amorphous ternary oxide containing indium and zinc in a mole ratio of 1 to 1, O atom (bonded to 3 In and 1 Zn; 3.12 Å from the defect) at interstitial H (charge +1; as a hydroxyl; nearest metals Zn at 2.2 Å, In at 2.6 Å, In at 2.7 Å, In at 2.7 Å and In at 2.9 Å) by LAK on r2SCAN geometries (remark: such values missed their lab check; a learned potential made the glass) → ¹⁷O C_Q -1.63 MHz
bare Cu(111), surface Cu atom (bonded to 9 Cu, and to Ta of the adsorbate; 0.1 Å below the adsorbate-free surface's top heavy atom) beside the adsorbed product of the step TaCl5 → TaCl4* + Cl*, coverage 1.14 per nm² by r2SCAN on r2SCAN+rVV10 geometries (remark: the product may have lower forms) → ground-state q_Bader(Cu) -0.30 e, Q_Bader of Cu (final state, incl. core-hole charge) 0.18 e
amorphous ternary oxide containing indium and gallium in a mole ratio of 1 to 1, In atom (bonded to 6 O; 3.94 Å from the defect) at interstitial H (charge -1; as a hydroxyl; nearest metals In at 2.5 Å, In at 2.5 Å, In at 2.6 Å, In at 2.8 Å and Ga at 3.0 Å) by DFT (r2SCAN) (remark: not checked against measurements; a learned potential made the glass; metals trap two of the electrons, and in HSE06 such forms are almost never as stable as charge +1; includes a lasting rearrangement of the glass; without the cell's charged background, about 0.2 eV higher per unit of positive charge; with the core hole its sign may differ) → In 1s BE shift (initial state only) vs. mean In BE of the defect-free film -0.27 eV, initial-state indium 1s core-electron binding energy minus that of the same atom without the defect -0.05 eV
ZrC (Fm-3m), bound B–vacancy pair, with the vacancy on the C site,, B coordinated by 6 Zr by PBEsol on rescaled r2SCAN geometries (remark: not checked against measurements) → binding energy E_b between the vacancy and the B interstitial (zero-point vibrations omitted, positive if binding is favourable) 2.29 eV, B–vacancy binding energy (relative to interstitial B, positive for attraction, with r2SCAN ZPE correction) 2.31 eV
amorphous phase of In-Ga-Zn-O with 2:3:1 cation stoichiometry, In atom (neighbours O at 2.09, 2.14, 2.15, 2.18, 2.41 and 2.48 Å; nearest metal Ga at 3.06 Å; 5.03 Å from the defect) at an O vacancy holding one H (charge 0; as H on metal; the missing O was bonded to 1 In, 1 Ga and 1 Zn; nearest metals Ga at 1.9 Å, Zn at 2.0 Å, In at 2.1 Å, In at 3.2 Å and In at 3.2 Å) by DFT (r2SCAN) (remark: a learned potential made the glass; it may ionize in a larger cell; this form is never the stable one in HSE06) → s contribution to the local spin moment in the PAW sphere 0.003 electrons, spin-up minus spin-down p occupancy of the atom's PAW sphere 0.000 electrons, d component of the site-projected spin magnetisation (PAW sphere) 0.000 electrons
SiCl4 on the PF3-modified NiSi2(111) slab (silicon termination, initial PF3 surface density 1.7 per nm²), surface cell area 1.15 nm² by rev-vdW-DF2 → Cl-Si bond length of the adsorbed species 2.04 Å
aqueous [Co(C4H5NO4)(H2O)3], octahedral, quartet, ligand bound by 1 amine N and 2 carboxyl O; ligand, in any protonation state: L-aspartate by ωB97M-V/SMD//B3LYP-D4 with no outer waters → IAO partial charge of Co 1.39 e, intrinsic atomic orbital charge on the L-aspartate ligand -1.63 e, mean IAO partial charge on the H₂O ligands 0.08 e, IAO charge on the most positive H 0.433 e, N_α − N_β on Co 2.77
bare Pt(111), ordered monolayer of the phosphonic acid C12H24F3O3P (R-PO(OH)2 → RPO3H* + ½ H2, R = 12,12,12-trifluorododecyl) by optB88-vdW on rev-vdW-DF2 geometries (remark: this kind of calculation missed its lab check; at one density or more, includes a rearrangement of the surface) → most favourable monolayer density in terms of energy per molecule (of 3.75, 4.28 and 5) 3.75 molecules/nm²